At the LDA+U level, HfZr2TiSi4O16 (P-4m2) (remark: doubtful: it includes the strain energy of another functional's geometry) shows an E_mix (ref. ZrTiSi2O8 and HfZrSi2O8, both I-4m2) of 2.113 meV/atom.